{"compound": "[Au(C3H3N2)2]⁻ in aqueous solution", "system": "linear, singlet, ligand bound by 2 ring N; ligand, in any protonation state: pyrazole", "method": "B3LYP-D4/C-PCM with 12 explicit outer waters", "mean coordination bond length ⟨Au–N(ring)⟩ [Å]": 2.022, "no. of H-bonds donated to outer H₂O": 0.00, "number of HOH···solute hydrogen bonds from the outer waters": 3}